Computed values

Zn and Mo co-doped wurtzite AlN (6.25% and 2.08% of cation sites, respectively), stress-free, one quasi-random Al44Zn3MoN48 cell, uniform polarization reversal through the layered hexagonal structure
functional: r2SCAN+rVV10
remark: this method missed its lab check; real films switch at far lower fields
intrinsic coercive field from the path's steepest slope (forward): 27.9 MV/cm
intrinsic coercive field from the path's steepest slope (backward): 28.7 MV/cm

Ru adatom on Ru(0001) at a B step with a triangular microfacet and In at every third edge site
functional: DFT-PBEsol
remark: the same calculation in r2SCAN+rVV10 missed its lab check on barriers; the adatom is metastable, as it's lower once it enters or rearranges the surface; functionals disagree on its spin; the added element's arrangement is assumed
hopping barrier on the upper terrace: 0.879 eV
hopping barrier along the step's foot: 1.197 eV
barrier for descending the step by a hop, from its upper edge: 0.910 eV
Ehrlich-Schwoebel barrier by a hop (descent saddle less terrace saddle): 0.375 eV
barrier for descending the step by exchange, from its upper edge: 0.294 eV
Ehrlich-Schwoebel barrier by exchange (descent saddle less terrace saddle): -0.241 eV

non-crystalline HfF<sub>4</sub>, reaction Hf* + 4 F* + 4 SiI4(g) → Hf vacancy + HfI4(g) + 4 SiFI3(g) at a top Hf atom (originally bonded to 6 F), 1.39 nm² cell
functional: HSE06-D3(BJ)//r2SCAN+rVV10
remark: r2SCAN+rVV10 missed its lab check on which materials etch; one site of one small amorphous model
overall reaction energy per atom removed: 2.05 eV

substrate-free HfO<sub>2</sub> film 6 cation layers thick, cut parallel to the (100) plane of the monoclinic P21/c crystal, with 2 NH3 taken up on each face per 27 Å² cell
functional: HSE06 on r2SCAN+rVV10 geometries
remark: not checked against measurements; the lowest empty level may be a vacuum state; sensitive to the arrangement of H; the k-mesh can miss a band edge
electron affinity (mean of both faces): 0.57 eV
calculated band gap (counting any surface states): 4.58 eV

gas-phase reaction RhCp(CO)(NCMe) → RhCp(NCMe) + CO, NCMe: acetonitrile
functional: PBE0-D3(BJ)
remark: not checked against measurements
bond dissociation enthalpy at 298 K: 222.6 kJ/mol
reaction entropy at 298 K and 1 bar: 168 J/(mol K)

MgAl<sub>2</sub>O<sub>4</sub> spinel in Fd-3m, no. 227, Ge substituting for Al
functional: r2SCAN with HSE06 band edges
remark: this method missed its lab check on levels
zero phonon line (hole capture at charge -1): 5.10 eV
relaxation energy (hole capture at charge -1): 1.55 eV
mean phonon energy (hole capture at charge -1): 63 meV
lower bound on the Huang Rhys factor (hole capture at charge -1): 24.5
classical barrier to nonradiative capture (hole capture at charge -1): 2.04 eV
emission width at 300 K (hole capture at charge -1): 0.80 eV

amorphous Al2O3 with 7.2 OH per nm², reaction O-H* + SiMe3(NMe2) → O-SiMe3* + HNMe2 (SiMe3(NMe2) = (dimethylamino)trimethylsilane), 1.11 nm² cell, gas at 10 Pa
functional: transition-state theory on rev-vdW-DF2//r2SCAN+rVV10
remark: this method missed its lab check on sticking probabilities; a higher saddle may lie on the way; one patch of a glass that a learned potential made; the saddle may be that of another motion; the slab has a lower form
log10 of the net rate per site in s⁻¹, ignoring competing reactions (150 °C): -1.0
log10 of the net rate per site in s⁻¹, ignoring competing reactions (250 °C): -1.4
log10 of the net rate per site in s⁻¹, ignoring competing reactions (350 °C): -1.6
log10 of the net rate per site in s⁻¹, ignoring competing reactions (450 °C): -1.8

amorphous Ta<sub>2</sub>O<sub>5</sub> surface with an OH density of 4.7 nm⁻², MoO2Cl2 adsorbed on a full inhibitor layer of trimethoxy(propyl)silane (bound by Si(nPr)(OMe)3 + H* → SiC5H13O2* + CH4O; 1.6 per nm²), less one molecule per cell,, 1.27 nm² cell
functional: r2SCAN+rVV10
remark: one patch of a glass that a learned potential made; the slab has a lower form
shortest distance from the molecule's Cl to the surface's H: 2.34 Å
shortest distance from the molecule's O to the surface's H: 1.75 Å
shortest distance from the molecule's Mo to the surface's O: 2.14 Å
height of the precursor's Mo above the undisturbed layer's top heavy atom: 0.5 Å
net Bader charge of the adsorbed molecule: -0.11 e

hydroxylated (-111) surface of monoclinic ZrO<sub>2</sub>, with 4.5 bridging OH groups per nm², reaction MoCl5 → MoCl4* + Cl* at a full inhibitor layer of butylphosphonic acid (bound by BuPO3H2 + OH* → PC4H10O3* + H2O; 4.5 per nm²), less one molecule per cell,, 1.33 nm² cell, gas at 10 Pa
functional: transition-state theory on r2SCAN+rVV10
remark: not checked against measurements; a product has no bond to the surface, and might desorb; a surface atom is drawn up, over an unknown barrier; an unconfirmed saddle; the reference layer relaxed to a lower form; with estimated vibrations
log10 of the net rate per site in s⁻¹, ignoring competing reactions (250 °C): -9.6
log10 of the net rate per site in s⁻¹, ignoring competing reactions (400 °C): -7.6
log10 of the net rate per site in s⁻¹, ignoring competing reactions (550 °C): -6.2

amorphous InGaZnO<sub>4</sub> (a-InGaZnO<sub>4</sub>), O atom (bonded to 3 In and 1 Ga; 3.61 Å from the defect) at an O vacancy holding one H (charge +1; as H on metal; the missing O was bonded to 1 In and 3 Zn; nearest metals Zn at 1.9 Å, Zn at 2.0 Å, In at 2.0 Å, Zn at 2.8 Å and Zn at 3.3 Å)
functional: DFT-r2SCAN
remark: not checked against measurements; a learned potential made the glass; includes a lasting rearrangement of the glass; without the cell's charged background, about 0.2 eV higher per unit of positive charge; with the core hole its sign may differ
initial-state O 1s binding-energy shift (relative to its element's mean in the defect-free film): -0.01 eV
initial-state O 1s binding-energy shift (relative to the same atom without the defect): -0.01 eV

Ir(c-C(CHCH<sub>3</sub>)CHCHCHCH)* → Ir* + c-C(CHCH<sub>3</sub>)CHCHCHCH* on Ir(211)
functional: RPBE//rev-vdW-DF2
remark: the saddle has no imaginary mode on a rigid slab
activation barrier from the adsorbed reactant: 1.21 eV

α-cristobalite SiO<sub>2</sub> (101) with silanol number α<sub>OH</sub> = 4.9 nm⁻² (single silanols), C atom (in C5H9N2, which has no bond to the surface; bonded to 3 H and N; one of 2 alike) of reacted 1,3-dimethylimidazol-2-ylidene (turned into C5H9N2 (with H from the slab, with no bond to the surface)), coverage 0.61 per nm²
functional: HSE06 ΔSCF on r2SCAN+rVV10 geometries
remark: its lab check passed, but had no case like this; other products may be lower
core-level C 1s binding energy (from the vacuum level of the adsorbate-free surface, calibrated to one measured line): 292.50 eV

amorphous In-Ga oxide (In:Ga = 1:5), O atom (bonded to 1 In and 2 Ga at 1.83 to 2.10 Å), defect-free, quenched sample 2
functional: DFT-r2SCAN
remark: such values missed their lab check; a learned potential made the glass; the sign means little, as η is near 1
quadrupole coupling C_Q of ¹⁷O: 4.31 MHz
field-gradient asymmetry η: 0.93

gas-phase silylation reaction WO<sub>2</sub>Cl<sub>2</sub> + Si<sub>2</sub>H<sub>6</sub> → WO<sub>2</sub>(SiH<sub>3</sub>)Cl + SiH<sub>3</sub>Cl
functional: r2SCAN-D4//ωB97X-D3(BJ)
remark: not checked against measurements
reaction enthalpy at 298 K: 38.9 kJ/mol

cubic rocksalt (B1) Al<sub>0.67</sub>Sc<sub>0.33</sub>N with 8.33% lanthanum substitution on the cation sublattice, stress-free, one quasi-random Al28Sc16La4N48 cell
functional: DFT-r2SCAN
remark: not checked against measurements
lattice constant a: 4.410 Å

S adatom on freestanding monolayer 1T-PtS<sub>2</sub>
functional: r2SCAN+rVV10
remark: depends on the cell's size; not checked against measurements
formation energy when neutral (from α-S): 0.65 eV
formation energy when neutral (Pt-rich): 1.20 eV
formation energy when neutral (S-rich): 0.65 eV